Computed values

DFT (r2SCAN) run on AgZnTe2(1 1 0) surface in I-42d, 8.8 Å film finished: surface energy σ = 0.32 J/m^2
hybrid DFT (HSE06) run on LaCoBN(1 0 0) surface in P4/nmm, 16.6 Å film (remark: doubtful: it includes the strain energy of another functional's geometry) finished: surface energy σ = 1.91 J/m^2
r²SCAN+SOC run on IrPd5(11-20) surface in P-6m2, 5.5 Å film (remark: doubtful: it includes the strain energy of another functional's geometry) finished: surface energy σ = 1.91 J/m^2
DFT (LDA) run on Ge2STe in P21/m, (010) surface, 10.0 Å film (remark: doubtful: it includes the strain energy of another functional's geometry) finished: surface energy σ = 0.40 J/m^2
DFT (LDA) run on Li2YO6I(11-20) surface in R-3, 10.3 Å film (remark: doubtful: it includes the strain energy of another functional's geometry) finished: surface energy σ = 1.51 J/m^2
r²SCAN+SOC run on CsF2(0 0 1) surface in I4/mmm, 7.1 Å film finished: surface energy σ = 0.25 J/m^2
DFT (PBEsol) run on UCoP2 in P4/nmm, (100) surface, 3.7 Å film finished: surface energy σ = 1.73 J/m^2
HSE12s+SOC run on V2MoPd(1 1 0) surface in P4/mmm, 6.5 Å film (remark: doubtful: it includes the strain energy of another functional's geometry) finished: surface energy σ = 2.26 J/m^2
DFT (r2SCAN) run on Nb4N5(1 1 0) surface in I4/m, 9.7 Å film finished: surface energy σ = 2.33 J/m^2
optB86b-vdW run on TaW3(0 1 0) surface in Immm, 6.7 Å film (remark: doubtful: it includes the strain energy of another functional's geometry) finished: surface energy σ = 3.61 J/m^2
DFT (PBEsol) run on Rh5Ni4 in I4/mmm, (101) surface, 13.2 Å film finished: surface energy σ = 2.58 J/m^2
hybrid DFT (HSE06) run on Cd5S2Se3(1 0 0) surface in I-4m2, 8.5 Å film finished: surface energy σ = 0.34 J/m^2
vdW-DF-cx run on IrNi2Sb6 in P-31m, (11-20) surface, 13.3 Å film (remark: doubtful: it includes the strain energy of another functional's geometry) finished: surface energy σ = 1.31 J/m^2
PET-OMat-S (machine-learned potential) run on HfNi2Cu(1 0 0) surface in I4/mmm, 3.8 Å film finished: surface energy σ = 1.99 J/m^2
DFT (PBEsol) run on TaRhCuGa(1 1 0) surface in F-43m, 8.6 Å film finished: surface energy σ = 2.04 J/m^2
EAM (force field) run on CoAg2Al2(11-20) surface in R3m, 8.4 Å film finished: surface energy σ = 1.19 J/m^2